Simulation summary

Ti₄C₂SnPb (P2/m) was studied in PET-MAD-S 1.6 (machine-learned potential), where its shear modulus (VRH average) equals 74.06 GPa, its polycrystalline Young's modulus (Hill) equals 183.2 GPa, its highest Gamma-point phonon wavenumber of the calculated cell equals 596.5 cm⁻¹, its mixing enthalpy with respect to R3̄m Ti₂CSn and R3̄m Ti₂CPb equals 3.377 meV/atom, its Voigt-Reuss-Hill Poisson ratio ν_VRH equals 0.237 and its longitudinal acoustic velocity (polycrystalline average) equals 5.437 km s⁻¹.

Within HSE06, the (100) surface of FeCo4Ni8 (C2/m) (3.9 Å film) is found to have a magnetization M of 1.4 μB/atom.

Within PBEsol, Hf_{Nb} in Nb₂Zn₃Ga (R3̄m) (site fraction 1/8) is found to have an average DOS within approximately ±0.4 eV of the Fermi level of 0.475 states/eV per atom.

Within r2SCAN+rVV10, MnRu₅Ga₄(110) surface (P4/mmm) (8.4-Å-thick slab) (remark: doubtful) is found to have a magnetization M of 0.4 μB/atom.

Within PBEsol, SrMnRhGe₂ (I4̄m2) is found to have a c13 of 63.59 GPa, a c33 of 122.7 GPa, a c44 of 64.43 GPa, a maximum local spin moment of 2.620 μB, a Voigt-Reuss-Hill Poisson ratio ν_VRH of 0.248 and a longitudinal acoustic velocity (polycrystalline average) of 4.775 km s⁻¹.

Within r2SCAN+SOC, the (101) surface of ZrTaC2 (P4/nmm) (9.1 Å film) is found to have a surface energy per unit area of 3.6 J/m^2.

Within LDA, Sc₆IrAs₂(101̄0) surface (P6̄2m) (6.3-Å-thick slab) (remark: doubtful: it includes the strain energy of another functional's geometry) is found to have a surface energy per unit area of 1.3 J/m^2.

Cs₂PtF₄Cl₂(100) surface (I4/mmm) (3.5-Å-thick slab) was studied in LDA, where its E_vac − E_VBM equals 6.5 eV.